Simulation summary

| Crystal | Space group | Case | Functional | Remark | Result |
|---|---|---|---|---|---|
| ordered W$_{0.5}$Mo$_{0.5}$ | Cmmm | under biaxial strain of -3% in the (100) plane | EAM (force field) | - | average volume per atom 15.2 A^3/atom |
| GeGa2Se4 | - | sheet | DFT-HSE06 | doubtful: this k-mesh is coarse for a metal | E$_{vac}$ − E$_F$ 5.28 eV |
| Sn$_3$ZnO$_4$ | Pmm2 | Pmm2-type order, 35% pairs of dissimilar atoms | B3LYP | - | calculated band-gap energy 1.74 eV |
| Mg2CdZnO4 | P4/mmm | -1.5% biaxial strain in the (100) plane | DFT-PBE | - | cell parameter along the c axis 4.388 Å; D$_{calc}$ 5.537 g/cm³; mean NN distance 2.194 Å; minimum first-shell coordination distance d$_{min}$ of O 2.194 Å; longest O–neighbour distance in the first coordination sphere 2.261 Å; (100) out-of-plane strain 1.505 % |